First-principles data

[r2SCAN+rVV10] EtCOOH adsorbed on hydroxylated α-Al2O3(0001), with 15.3 bridging OH per nm², coverage 0.73 per nm², intact (remark: not checked against measurements): E_ads (negative for stable adsorption) = -1.04 eV
[HSE06+rVV10 on r2SCAN+rVV10 geometries] one yttrium adatom on unsupported graphene with a 555–777 reconstructed divacancy (remark: not checked against measurements; an electronic state is unsure): Eb for penetration through the sheet, from the landing site = 6.57 eV
[CCSD(T)//ωB97X-D3(BJ)] NCO⁻ + TeCl fragmentation channel in DEA to gaseous TeCl(NCO) (remark: not checked against measurements): minimum energy thermochemically required for the reaction at 0 K = -1.07 eV
[transition-state theory on CCSD(T)//PBE0-D3(BJ)] gas-phase reaction Rh(acac)(C2H4)2 + H2 → RhH(C2H4)2 + Hacac, acac: acetylacetonato (remark: not checked against measurements; the saddle lies below the separated products; oxidative addition wasn't searched): log10(k′/s⁻¹), with k′ the pseudo-first-order rate constant at 100 Pa co-reactant and 200 °C = -9.1, log10(k′/s⁻¹), with k′ the pseudo-first-order rate constant at 100 Pa co-reactant and 300 °C = -6.7, log10(k′/s⁻¹), with k′ the pseudo-first-order rate constant at 100 Pa co-reactant and 400 °C = -5.0
[transition-state theory on optB88-vdW//r2SCAN+rVV10] clean (110) surface of tungsten, dimethylbis(methylcyclopentadienyl)hafnium adsorbed on a full inhibitor layer of aniline (bound by aniline → C6H6N* + ½ H2; 2.0 per nm²), 1.48 nm² cell (remark: not checked against measurements; with estimated vibrations): Arrhenius activation energy for molecular desorption (250 °C) = 1.05 eV, 150 °C rate constant for desorption as the intact molecule, as log10(k/s⁻¹) = 5.8, 250 °C rate constant for desorption as the intact molecule, as log10(k/s⁻¹) = 8.2, 350 °C rate constant for desorption as the intact molecule, as log10(k/s⁻¹) = 9.8
[r2SCAN+rVV10] Si2H6 adsorbed on hydroxylated bixbyite Y2O3(111), with 3.1 bridging OH per nm², coverage 0.52 per nm², intact (remark: some Bader basins are ill defined): net Bader charge of the adsorbate = -0.01 e
[RPBE//rev-vdW-DF2] the reaction Nb(CH3)2Cl* → Nb(CH3)Cl* + CH3* on Si-terminated NbSi2(10-12) (remark: the surface itself rearranges): activation energy from the adsorbed reactant = 0.38 eV
[ωB97M-V/C-PCM//B3LYP-D4] the aqueous cleavage of the Si-Ge bond of Si(GeH3)2(OH)-GeH3 (a cluster model of SiGe) by OH⁻, 3 further explicit waters, etchant at 1 mol/L, associative path (remark: this method missed its lab check): Gibbs free energy of the product complex relative to the separated reactants at 25 °C = -87.9 kJ/mol
[r2SCAN+rVV10] free-standing (100) slab of polar orthorhombic (Pca21) Hf0.5Zr0.5O2 with 6 cation layers, polar axis c, Hf and Zr in alternate planes, with 1 × (3 O replaced by 2 N) on each face per 26 Å² cell (remark: not checked against measurements; the k-mesh can miss a band edge): electron affinity from the bulk CBM at the positive polar surface = 3.43 eV, electron affinity χ of the negatively poled surface, referenced to the bulk conduction band minimum = 3.68 eV
[HSE06-D3//r2SCAN+rVV10] HBr adsorbed on hydroxylated monoclinic HfO2(-111), with 2.3 terminal OH, 2.3 bridging OH and 2.3 H2O per nm², coverage 0.76 per nm², reacted: split into Br (on Hf) and H (on O), 1 Br-H bond opened (remark: not checked against measurements; other products may be lower): reactive chemisorption energy, gas-phase reference (negative = exothermic) = -1.78 eV
[r2SCAN meta-GGA] amorphous oxide of In and Zn in the atomic ratio 2:1, In atom (bonded to 6 O; 3.78 Å from the defect) at interstitial H (charge -1; as a hydroxyl; nearest metals Zn at 2.5 Å, Zn at 2.6 Å, In at 2.6 Å, In at 2.6 Å and In at 2.8 Å) (remark: such values missed their lab check, which had only other elements; a learned potential made the glass; it may ionize in a larger cell; metals trap two of the electrons, and in HSE06 such forms are almost never as stable as charge +1; includes a lasting rearrangement of the glass): C_Q(¹¹⁵In) = -184 MHz, EFG asymmetry parameter η = 0.86
[ωB97X-D3(BJ)] gas-phase reaction Ti(N(CH3)2)4 + SiH(NH2)3 → TiH(N(CH3)2)3 + Si(NH2)3(N(CH3)2), second reactant: a molecular model of a hydride on nitride; surface modeled: silicon nitride: length of the newly formed Ti–H bond in the first product = 1.73 Å, Mayer's bond order for the new titanium-hydrogen bond in the first-listed product = 0.92, Hirshfeld atomic charge of titanium in product 1 = 0.43 e, r(Si–N) for the bond formed in the second product = 1.72 Å, MBO of the newly formed Si–N bond in product 2 = 1.11, partial atomic charge of silicon in the second product (Hirshfeld method) = 0.47 e
[transition-state theory on r2SCAN+rVV10] clean (0001) surface of ruthenium, HfCl4 adsorbed on a full inhibitor layer of thiophene (bound by thiophene → C4H4S*; 2.5 per nm²), 1.57 nm² cell (remark: not checked against measurements; with estimated vibrations): Arrhenius activation energy for molecular desorption (250 °C) = 1.09 eV, base-10 logarithm of the Arrhenius A factor for non-dissociative desorption in s⁻¹ at 250 °C = 17.6, 150 °C rate constant for desorption as the intact molecule, as log10(k/s⁻¹) = 4.6, 250 °C rate constant for desorption as the intact molecule, as log10(k/s⁻¹) = 7.1, 350 °C rate constant for desorption as the intact molecule, as log10(k/s⁻¹) = 8.8
[r2SCAN meta-GGA] nitrogen-on-oxygen substitutional defect in amorphous indium-gallium-zinc oxide (In:Ga:Zn molar ratio of 4:2:3), mean over sites (remark: a learned potential made the glass; not checked against measurements, and a related check on crystals missed; a single hole may be bound too weakly): (0/1+) charge transition level below the CBM = 0.73 eV, (1-/0) charge transition level below the CBM = 0.41 eV, (0/1+) charge transition level above the VBM = 0.39 eV, (1-/0) charge transition level above the VBM = 0.69 eV
[PBE0-D3(BJ)//ωB97X-D3(BJ)] gaseous GaCl3(NH3), name: amminetrichlorogallium (remark: not checked against measurements): vertical ionization potential = 10.55 eV, adiabatic ionization energy = 10.05 eV, electron affinity at the fixed neutral geometry = 0.26 eV, EA_ad (anion is a loosely bound fragment complex) = 0.91 eV, vertical detachment energy of the anion (weakly bound fragments) = 3.47 eV
[CCSD(T)//ωB97X-D3(BJ)] dissociative electron capture by gaseous InH2Cl to give InH2 + Cl⁻ (remark: not checked against measurements): minimum energy thermochemically required for the reaction at 0 K = 0.67 eV
[r2SCAN+rVV10] Se-substitutional Ni in freestanding ML 1T-PtSe2 (remark: such values missed their lab check): (0/1+) charge transition level above the VBM = -0.13 eV, (0/1+) charge transition level below the CBM = 1.71 eV, ε(+1/0) vs. vacuum = -6.08 eV, (1-/0) charge transition level above the VBM = 1.59 eV, (1-/0) charge transition level below the CBM = -0.02 eV, ε(0/-1) vs. vacuum = -4.36 eV
[DFT (PBEsol)] antipolar o-ZrO2 (Pbca) with 6.25% Gd cation substitution compensated by 1.56% vacancies on the O sublattice, clamped to the polar phase's (001) plane at +3% biaxial strain, in its own lowest orientation, one quasi-random Zr30Gd2O63 cell (remark: not checked against measurements): relative energy (polar Pca2_1 film = 0) = -21.2 meV per formula unit
[HSE06 hybrid DFT] model 2 of the SiO2/Si(111) interface, Si atom (bonded to 1 H at 1.46 Å and 3 O at 1.61 to 1.62 Å; 1.2 Å into the amorphous SiO2 from the interface) in a stack (remark: one small model of the interface): q_IAO(Si) in the ground state = 1.53 e
[r2SCAN+rVV10] a free-standing (112) film of 8 cation layers cut from tetragonal (P42/nmc) ZrO2, indexed on a 3.6 × 3.6 × 5.2 Å cell, with 3 NH3 taken up on each face per 37 Å² cell (remark: not checked against measurements; it may have no barrier to the lower form; only metastable): specific surface energy (mean of both faces, relative to the crystal and free NH3 at 0 K) = 0.42 J/m², E_rel w.r.t. monoclinic P21/c bulk and NH3(g) at 0 K = 181.8 meV per cation, E_ads per NH3 on the clean slab (negative if exothermic) = -1.172 eV, E_rel with respect to the lowest minimum located for this film = 55 meV per cation
[ωB97X-D3(BJ)] gaseous Me2S⁺, doublet, cation of: dimethyl sulfide: shortest C–H bond length = 1.089 Å, longest C–H bond distance = 1.095 Å, r(C–S) = 1.770 Å
[r2SCAN+rVV10 with HSE06 band edges] rhombohedral MoS2, zinc-on-molybdenum substitution (Zn_{Mo}): ZPL energy for hole capture by the -2 charge state = 0.98 eV, dFC (hole capture, initial charge state -2) = 0.06 eV, PL band width W(300 K) for hole capture by the -2 state = 0.13 eV
[transition-state theory on rev-vdW-DF2//r2SCAN+rVV10] I-covered Ti(0001) (0.8 I atoms per nm² on the terrace), etch step *TiI + *I → TiI2(g) (the Ti is an adatom, and takes I from the terrace), 1.19 nm² cell (remark: not checked against measurements; its electronic state is in doubt; r2SCAN+rVV10's magnetism here may be an artefact; the products lie above the transition state; the saddle may be that of another motion): log10[k(25 °C)/s⁻¹] for crossing the barrier = 11.2, log10[k(250 °C)/s⁻¹] for crossing the barrier = 11.7, log10[k(600 °C)/s⁻¹] for crossing the barrier = 11.9
[PBEsol ΔSCF on r2SCAN geometries] rutile GeO2 (P42/mnm, No. 136), hafnium-on-germanium substitution (Hf_{Ge}), charge 0, atom: Ge with 6 O at 1.86 to 1.92 Å, 2.9 Å from the defect (remark: such values missed their lab check): Ge 2p core-level shift (CLS) referenced to the ideal bulk crystal = -0.07 eV
[HSE06 hybrid DFT] O-vacancy defect near the interface of an amorphous SiO2 film on amorphous InGaZnO4 (model #2), 0.5 Å into the amorphous SiO2 from interface 2 (remark: one site in one model; shallow levels aren't counted; includes a wider rearrangement of the stack): lowest-formation-energy charge state with the Fermi level at the valence band edge of amorphous InGaZnO4 = 2 e, stable charge state with the Fermi level at the conduction band minimum of a-InGaZnO4 = 0.00 e
[PBE0-D3(BJ)//ωB97X-D3(BJ)] gaseous IrCp(CNMe), name: (cyclopentadienyl)(methyl isocyanide)iridium (remark: not checked against measurements): anion VDE = 1.63 eV
[transition-state theory on optB88-vdW//r2SCAN+rVV10] NH2/NH-terminated amorphous Si3N4 (4.3 NH2/nm², 4.3 NH/nm²), reaction N-H* + HfCp(NMe2)3 → N-Hf(C5H5)(NMe2)2* + HNMe2 (HfCp(NMe2)3 = (cyclopentadienyl)tris(dimethylamido)hafnium) at a full inhibitor layer of pivalic acid (bound by tBuCOOH + NH2* → C5H9O2* + NH3; 3.4 per nm²), 1.16 nm² cell, gas at 10 Pa (remark: not checked against measurements; from a constrained structure, not a true saddle; its edge-sharing tetrahedra may be unusually reactive; one patch of a glass that a learned potential made; the final products' energy is unknown; the slab has a lower form; with estimated vibrations): log10 of the site-normalized net reaction rate in s⁻¹ at 150 °C, with competing channels neglected = -118.5, log10 of the site-normalized net reaction rate in s⁻¹ at 250 °C, with competing channels neglected = -96.6, log10 of the site-normalized net reaction rate in s⁻¹ at 350 °C, with competing channels neglected = -81.8
[r2SCAN + transition-state theory with r2SCAN vibrations] monoclinic Au-Al compound AuAl (P21/m, No. 11), 0.2 at.% excess Au, cell with β = 92° (remark: this method missed its lab check on diffusion in compounds; a lower path may exist): Arrhenius activation energy at 300 °C of the net-transport (not tracer) diffusivity of whole formula units (across (100)) = 1.10 eV, log10 of the net-transport (not tracer) diffusivity of whole formula units in cm²/s at 100 °C (across (100)) = -19.2, log10 of the net-transport (not tracer) diffusivity of whole formula units in cm²/s at 300 °C (across (100)) = -13.9, log10 of the net-transport (not tracer) diffusivity of whole formula units in cm²/s at 400 °C (across (100)) = -12.5, Arrhenius prefactor of the formula-unit net-transport diffusion coefficient perpendicular to (100) = 5e-05 cm²/s, activation volume of the net-transport (not tracer) diffusivity of whole formula units (across (100)) = 0.73 atomic volumes
[optB88-vdW//rev-vdW-DF2] bond scission in adsorbed NH2 yielding NH* + H* on the Ni/Si termination of NiSi(010) (Miller indices for b < a < c) (remark: not checked against measurements): surface reaction energy ΔE, each adsorbate in its own cell = -0.33 eV
[r2SCAN+rVV10] otherwise H-passivated 4H-SiC(000-1) surface with bilayer-high steps, reaction SiCl3CH3(g) → SiCl2CH3* + Cl* (dissociative adsorption; SiCl2CH3 goes to the C atom and Cl to the Si atom) at an atom of a step's edge and a top atom bonded to it (bare Si and bare C), 2.62 nm² cell (remark: not checked against measurements): E_ads before reaction (negative = bound) = -0.54 eV, ΔE_rxn from the separated reactants to the product = -3.23 eV
[PW6B95-D3(BJ)//ωB97X-D3(BJ)] gas-phase reaction Hf(CH3)2Cp2 + Si(O)(OSiH3)3 → Hf(CH2)(CH3)Cp2 + Si(OH)(OSiH3)3, second reactant: a molecular model of a non-bridging oxygen, which is an Si-O radical; surface modeled: silica (remark: not checked against measurements): ΔH_rxn at 298 K = -97.9 kJ/mol
[HSE06-D3(BJ)//r2SCAN+rVV10] H/Si(110) surface, H-covered everywhere but the reaction site, reaction CH3* + H* → CH4(g) (recombinative desorption) at two bonded surface atoms (Ge-CH3 and Ge-H), 1.25 nm² cell (remark: not checked against measurements): reaction energy ΔEr to the isolated products = 1.10 eV, reaction energy with products still adsorbed = 0.90 eV, desorption energy of the gas-phase product = 0.20 eV